First-principles data

| crystal | space group | functional | result |
|---|---|---|---|
| ThSbTe | Immm | PBE | ρ 8.23 g/cc; decomposition energy ΔEd (compound minus competing phases) 63 meV/atom; cohesive energy of the solid 4.78 eV per atom; density of states at the Fermi energy 0.31 per eV per atom |
| AgSbSeS | F-43m | r²SCAN | heat of formation -0.2 eV per atom |